{"compound": "monoclinic Ag5Br2F3", "space_group": "C2/m", "method": "r2SCAN", "dNN(Ag–F) [Å]": 2.38, "dNN(Ag–Br) [Å]": 2.74}
{"compound": "trigonal Fr2CeF6 (francium cerium fluoride)", "space_group": "P-3m1", "method": "r²SCAN+U", "dNN(Ce–F) [Å]": 2.17, "dNN(Fr–F) [Å]": 3.14}
{"compound": "monoclinic Cu2RhO6Se", "space_group": "C2/c", "method": "r²SCAN+U", "dNN(Se–O) [Å]": 1.70, "dNN(Cu–O) [Å]": 1.91, "dNN(Rh–O) [Å]": 1.97}
{"compound": "hexagonal Zr3PtAl3Ge2 (zirconium platinum aluminum germanide)", "space_group": "P-62m", "method": "r2SCAN", "dNN(Pt–Al) [Å]": 2.57, "dNN(Al–Ge) [Å]": 2.64, "dNN(Zr–Pt) [Å]": 2.77}